According to PBEsol, double perovskite Ca2O6OsSc(010) surface (8.4 Å thick) (remark: not the ground state) has a surface formation energy of 1.5 J/m2.